| Compound | Space group | Case | Functional | Maximum minus minimum axial CTE (300–800 K, uMLIP MD) [ppm/°C] |
|---|---|---|---|---|
| AlNi2Y2 | No. 71 | temperature: 800 | PET-MAD | 30.8 |